Calculated properties

crystal & space group & case & theory & result \\
\hline
iridium (Ir) & Fm-3m & adsorbed atomic Cl on the (111) surface, unreconstructed stepped (332) surface, 12.5 Å wide terraces, close-packed B steps with triangular microfacets, Cl adsorbed in fcc hollows at the terrace center every 8.1 Å parallel to the step, each bound to 3 terrace Ir & GGA-PBEsol & Δz above the unrelaxed top layer of the terrace 1.81 angstrom; minimum Cl-Ir distance 2.45 angstrom \\
Cu & Fm-3m & solute Pb on the (111) surface, unreconstructed, with the B step (close-packed, with a triangular microfacet), on the vicinal (332) surface with terraces 11.7 Å wide, one Pb per 7.6 Å of step, with Pb in place of a top-layer Cu atom in the terrace's middle & GGA-PBEsol & Δz above the unrelaxed top layer of the terrace 0.83 angstrom; minimum Pb-Cu distance 2.70 angstrom \\